First-principles data

compound, symmetry, system, functional, remark, result
CaCuAlSb2, P3m1, -, vdW-DF-C09, -, N(E) within ~0.2 eV of EF 0.079 states/eV per atom
SnSe (tin monoselenide), P4_2/mmc, in the PtSe lattice, DFT (LDA), doubtful, N(E) within ~0.2 eV of EF 0.477 states/eV per atom
MoP (molybdenum phosphide), P-6m2, -, DFT (PBE), -, N(E) within ~0.2 eV of EF 0.404 states/eV per atom; ⟨vF⟩ 6.044 10⁵ m/s
L10 PtHg, -, -, PBEsol+SOC, -, N(E) within ~0.2 eV of EF 0.269 states/eV per atom; ⟨vF⟩ 10.11 10⁵ m/s
NiMo2, P-3m1, in the NiAl2 lattice, DFT (PBE), -, N(E) within ~0.2 eV of EF 1.149 states/eV per atom
CoTiNi2Ge4, Pm, under biaxial strain of +3% in the (100) plane, DFT (PBE), -, "N(E) within ~0.2 eV of EF 0.498 states/eV per atom; E_strained − E_unstrained 4.583 meV/atom; average in-plane normal stress (+ tensile, − compressive) 1.760 GPa"
BaRuO2S, P4/mmm, -, DFT (PBEsol), -, N(E) within ~0.2 eV of EF 0.755 states/eV per atom; DOS spin polarization near EF 9.50 %
Sc2CuO3S, P-6m2, -, LDA+U, -, N(E) within ~0.2 eV of EF 0.272 states/eV per atom
GaAlNP, Pmm2, under biaxial strain of -1% in the (001) plane, DFT (PBE), doubtful, N(E) within ~0.2 eV of EF 0.049 states/eV per atom
NiSi2, Fm-3m, -, LAK, -, N(E) within ~0.2 eV of EF 0.272 states/eV per atom; ⟨vF⟩ 6.670 10⁵ m/s
NbS2 (niobium disulfide), -, 2D form, WC, -, N(E) within ~0.2 eV of EF 0.828 states/eV per atom
CsK3, Fm-3m, -, PBE+D4, -, N(E) within ~0.2 eV of EF 0.917 states/eV per atom
Al2Cu, P-3m1, "(11-20)-plane biaxial strain: +4.5%, cell clamped out of plane", WC, -, N(E) within ~0.2 eV of EF 0.264 states/eV per atom; ⟨vF⟩ 10.31 10⁵ m/s
VNbCN, P3m1, under biaxial strain of -3% in the (0001) plane, SCAN, -, "N(E) within ~0.2 eV of EF 0.431 states/eV per atom; ⟨vF⟩ 3.780 10⁵ m/s; E_strained − E_unstrained 41.54 meV/atom; average in-plane normal stress (+ tensile, − compressive) -23.88 GPa"
PtNiS2, Pmmm, under biaxial strain of +1.5% in the (001) plane, DFT (PBEsol), doubtful, N(E) within ~0.2 eV of EF 0.172 states/eV per atom; ⟨vF⟩ 2.418 10⁵ m/s
Fe3PtPd2, P4/mmm, -, DFT (PBE), -, N(E) within ~0.2 eV of EF 0.667 states/eV per atom; DOS spin polarization near EF -54.89 %; largest on-site spin moment 2.969 μ_B
AuCuSn2, P-3m1, -, LDA (VWN), -, N(E) within ~0.2 eV of EF 0.342 states/eV per atom; ⟨vF⟩ 10.95 10⁵ m/s
Rh3Si2, P-3m1, under biaxial strain of +2% in the (0001) plane, LAK, -, "N(E) within ~0.2 eV of EF 0.241 states/eV per atom; E_strained − E_unstrained 10.19 meV/atom; average in-plane normal stress (+ tensile, − compressive) 5.781 GPa"
BaMgBiCl, P4/nmm, -, DFT (PBEsol), -, N(E) within ~0.2 eV of EF 0.276 states/eV per atom
Au3CuSn4, C2/m, -, DFT (PBEsol), -, N(E) within ~0.2 eV of EF 0.329 states/eV per atom
B2 ScCd, Pm-3m, -, DFT (LDA), -, N(E) within ~0.2 eV of EF 1.110 states/eV per atom; ⟨vF⟩ 3.121 10⁵ m/s; GH 37.15 GPa; Young's modulus (Voigt–Reuss–Hill average) 97.45 GPa; elastic constant C11 106.2 GPa; elastic constant C12 76.33 GPa
Pd6GeSi2, P-62m, under uniaxial strain of +1% in the [11-20] direction, LAK, -, N(E) within ~0.2 eV of EF 0.241 states/eV per atom
LaFeS3, Pm-3m, -, DFT (r2SCAN), -, N(E) within ~0.2 eV of EF 0.553 states/eV per atom; DOS spin polarization near EF -61.17 %; largest on-site spin moment 2.910 μ_B
CoPd2NiGe4, Pm, P = 3 GPa, DFT (r2SCAN), -, N(E) within ~0.2 eV of EF 0.280 states/eV per atom